DFT results

- melt-quenched amorphous Ge27Te73: r²SCAN with HSE06's shift (remark: a learned potential made the glass) refractive index at 1550 nm 4.299
- melt-quenched amorphous Ge36Se35Te29: r²SCAN with HSE06's shift (remark: a learned potential made the glass) refractive index at 1550 nm 3.388
- amorphous As32In5Se63: r²SCAN with HSE06's shift (remark: a learned potential made the glass) refractive index at 1550 nm 2.851
- melt-quenched amorphous As22Si16Se62: r²SCAN with HSE06's shift (remark: a learned potential made the glass) refractive index at 1550 nm 2.427
- melt-quenched amorphous Ge38S62: r²SCAN with HSE06's shift (remark: a learned potential made the glass) refractive index at 1550 nm 2.286
- melt-quenched amorphous As28Ge21S30Te21: r²SCAN with HSE06's shift (remark: a learned potential made the glass) refractive index at 1550 nm 3.108
- melt-quenched amorphous As20Si9Te41Se30: r²SCAN with HSE06's shift (remark: a learned potential made the glass) refractive index at 1550 nm 3.387
- melt-quenched amorphous Ge32As13Se55: r²SCAN with HSE06's shift (remark: a learned potential made the glass) refractive index at 1550 nm 2.890
- melt-quenched amorphous Sb36Ge21Se43: r²SCAN with HSE06's shift (remark: a learned potential made the glass) refractive index at 1550 nm 4.122
- amorphous Sb40Ge14Se46: r²SCAN with HSE06's shift (remark: a learned potential made the glass) refractive index at 1550 nm 3.884
- melt-quenched amorphous Ge30Te57Se13: r²SCAN with HSE06's shift (remark: a learned potential made the glass) refractive index at 1550 nm 4.204
- melt-quenched amorphous Ga28Ge6Se45Te21: r²SCAN with HSE06's shift (remark: a learned potential made the glass) refractive index at 1550 nm 3.104
- melt-quenched amorphous Si19In14As7Se60: r²SCAN with HSE06's shift (remark: a learned potential made the glass) refractive index at 1550 nm 2.415
- amorphous Ge19Te81: r²SCAN with HSE06's shift (remark: a learned potential made the glass) refractive index at 1550 nm 4.640
- amorphous In18Sb5Te46Se31: r²SCAN with HSE06's shift (remark: a learned potential made the glass) refractive index at 1550 nm 4.172
- melt-quenched amorphous As18Se63Te19: r²SCAN with HSE06's shift (remark: a learned potential made the glass) refractive index at 1550 nm 3.118
- melt-quenched amorphous Ge21In20P12Se47: r²SCAN with HSE06's shift (remark: a learned potential made the glass) refractive index at 1550 nm 3.319
- amorphous Ge33Se54Te13: r²SCAN with HSE06's shift (remark: a learned potential made the glass) refractive index at 1550 nm 2.738
- amorphous As18Ge11S42Se29: r²SCAN with HSE06's shift (remark: a learned potential made the glass) refractive index at 1550 nm 2.358
- amorphous As18Ge9Te73: r²SCAN with HSE06's shift (remark: a learned potential made the glass) refractive index at 1550 nm 4.477
- amorphous Ge25Si22Se53: r²SCAN with HSE06's shift (remark: a learned potential made the glass) refractive index at 1550 nm 2.818
- melt-quenched amorphous As50Se37Te13: r²SCAN with HSE06's shift (remark: a learned potential made the glass) refractive index at 1550 nm 3.312
- melt-quenched amorphous Si41Te59: r²SCAN with HSE06's shift (remark: a learned potential made the glass) refractive index at 1550 nm 3.051
- melt-quenched amorphous As17Ge10Se73: r²SCAN with HSE06's shift (remark: a learned potential made the glass) refractive index at 1550 nm 2.625